HSE06 run on SnTl2Te5 in I4/mcm finished: calculated VBM–CBM gap = 0.42 eV [measured: SnTl2Te5 (phase not stated): band gap = 0.25 eV (Seebeck curve shape)]
GGA-PBE run on Bi2BaF8 in P1 finished: mean atomic volume = 16.0 Å³ per atom